Simulation summary

| formula | symmetry | functional | theoretical minimum direct energy gap [eV] |
|---|---|---|---|
| Ca₃LaHfTa₃O₁₄ | R-3m | hybrid DFT (HSE06) | 4.29 |